{"compound": "GaP", "space_group": "R3̄m", "system": "+1% biaxial strain in the (11-20) plane", "method": "GGA-PBEsol", "lowest zone-center optical phonon frequency (negative if imaginary) [cm^-1]": 71.26}
{"compound": "hexagonal-diamond Ge", "space_group": "P63/mmc", "method": "rev-vdW-DF2", "lowest zone-center optical phonon frequency (negative if imaginary) [cm^-1]": 47.01}
{"compound": "NaLiB₂Br₈", "space_group": "Amm2", "method": "PET-MAD-S 1.6 (machine-learned potential)", "lowest zone-center optical phonon frequency (negative if imaginary) [cm^-1]": -39.10}
{"compound": "HfSSe", "space_group": "P3m1", "system": "-1% uniaxial strain along [11-20]", "method": "PET-OMAD-S+D3(BJ) (machine-learned potential)", "lowest zone-center optical phonon frequency (negative if imaginary) [cm^-1]": 113.0}